Computed values

Within hybrid DFT (HSE06), HfNdO₆Sb in P312 (remark: 4f levels left out) is found to have a calculated band gap of 5.24 eV.
Within an optimally tuned hybrid with spin-orbit coupling, O₆Sn₂Zr in P4₂/mnm is found to have a calculated band gap of 4.95 eV.
Within the study of doping limits (r2SCAN, against HSE06's band edges), bismuth scandate in R3c is found to have a p-type doping limit above the valence-band top of 1.18 eV and a n-type doping limit below the conduction-band bottom of 1.45 eV.
Within r2SCAN+rVV10, HgSSn in P2₁/m is found to have an elongation of the equilibrium shape of 1.62, a flatness of the equilibrium shape of 1.041, a share of the equilibrium shape on its main form of face of 25 %, a mean surface energy of the equilibrium shape of 0.29 J/m², a formation energy of a 5 nm particle of -0.190 eV per atom and a sphericity of the equilibrium shape of 0.91.